[r2SCAN meta-GGA] InGaZnO4 in the amorphous state, O atom (bonded to 1 In, 1 Ga and 1 Zn; 2.71 Å from the defect) at an O vacancy holding one H (charge -1; as H on metal; the missing O was bonded to 2 Ga and 1 Zn; nearest metals Ga at 1.6 Å, Zn at 1.6 Å, Ga at 1.9 Å, Zn at 3.6 Å and Ga at 3.8 Å) (remark: such values missed their lab check; a learned potential made the glass; metals trap two of the electrons, and in HSE06 such forms are almost never as stable as charge +1; includes a lasting rearrangement of the glass): oxygen-17 quadrupolar coupling C_Q = 3.21 MHz, quadrupole asymmetry parameter η = 0.89